Calculated properties

r²SCAN+U gives Ag2Ni3Cl8 (space group C2/m) a conduction-band effective mass along c of 2.8 mₑ and a conduction-band effective mass along b of 3.2 mₑ.

r²SCAN+rVV10 predicts that Rb4CdBr6 (space group R-3c) has an in-plane (ab) electron effective mass of 0.47 mₑ and a conduction-band effective mass along c of 0.46 mₑ.

r²SCAN+rVV10 predicts that In2Se5 (space group C2/m) has a conduction-band effective mass along b of 0.14 mₑ, an effective mass of electrons at an angle of 17° to the crystallographic c axis of 0.33 mₑ and an effective electron mass at 17° to the a* axis of 0.43 mₑ.

r²SCAN+U gives MnF3 (space group P321, No. 150) an in-plane (ab) electron effective mass of 6.0 mₑ and a conduction-band effective mass along c of 1.3 mₑ.

r2SCAN gives ScGaS3 (space group Pnma, No. 62) a conduction-band effective mass along b of 1.2 mₑ, a conduction-band effective mass along a of 1.4 mₑ and a conduction-band effective mass along c of 5.2 mₑ.

r2SCAN gives H-LaBO3 (space group P21/m) a conduction-band effective mass along b of 1.9 mₑ, an electron effective mass at 3° from c* of 2.8 mₑ and an electron effective mass in a direction tilted 3 degrees from the a axis of 9.1 mₑ.

r²SCAN+rVV10 gives K4OSe (space group P21/c, No. 14) a conduction-band effective mass along a of 0.33 mₑ, a me* (⊥ ab) of 0.38 mₑ and a conduction-band effective mass along b of 0.43 mₑ.

r²SCAN+rVV10 predicts that C28H28Cu2I2N6S2 (space group P-1, No. 2) has an effective mass of electrons at an angle of 16° to the crystallographic c axis of 20 mₑ.